First-principles data

Within TPSS, a neutral Sc vacancy in ScGaAlN3 [Cmc21] (24-atom cell) is found to have a M_tot per cell of 2.998 μ_B and a largest local spin magnetic moment μ_spin of 0.736 μ_B.

Within SCAN, C_O in antiperovskite Ca3SnO [Pm-3m, #221] (1 in 8) (remark: doubtful: the moment doesn't fit the electron count, so bands are partly filled on this k-mesh) is found to have a M_tot per cell of 1.25 μ_B and a largest local spin magnetic moment μ_spin of 0.137 μ_B.

Bi substituting for Sn in SnTiO3 [P-1] (1 in 6) was studied in N12, where its M_tot per cell equals 1 μ_B and its largest local spin magnetic moment μ_spin equals 0.303 μ_B.

Nb_Al (6-fold site) in theta-aluminium oxide (1 in 12) was studied in DFT-PBEsol, where its M_tot per cell equals 2 μ_B.

A neutral Te vacancy (site 2 of 2) in Mn2TiCrTe6 [R3] (30-atom cell) was studied in DFT-HSE06, where its M_tot per cell equals 8.367 μ_B and its largest local spin magnetic moment μ_spin equals 4.500 μ_B.

Ge_Ga in zinc gallium selenide (ZnGa2Se4) [P-42m, #111] (1 in 8) was studied in TPSSh (remark: doubtful), where its M_tot per cell equals 0.500 μ_B and its largest local spin magnetic moment μ_spin equals 0.080 μ_B.

Pt substituting for Ge in GeBi2Te4 [R-3m] (1 in 4) was studied in rev-vdW-DF2 (remark: doubtful), where its M_tot per cell equals 0.449 μ_B and its largest local spin magnetic moment μ_spin equals 0.108 μ_B.

Within DFT-r2SCAN, neutral V_Y in tetragonal yttrium oxychloride (24-atom cell) is found to have a M_tot per cell of 3 μ_B and a largest local spin magnetic moment μ_spin of 0.536 μ_B.